{"formula": "a 5-layer stack of WS2 in AbA BcB CbC BcB CbC stacking", "case": "sites lettered from the bottom, anions in capitals", "xc": "rev-vdW-DF2 with spin-orbit coupling", "remark": "not checked against measurements", "conduction band minimum at 0.53 of the way along Γ–K relative to the top vacuum level [eV]": -4.375, "layer 1 character of the conduction-band minimum (bottom layer = 1) [%]": 24, "layer 2 character of the conduction-band minimum (bottom layer = 1) [%]": 33, "layer 3 character of the conduction-band minimum (bottom layer = 1) [%]": 17, "layer 4 character of the conduction-band minimum (bottom layer = 1) [%]": 22, "layer 5 character of the conduction-band minimum (bottom layer = 1) [%]": 4}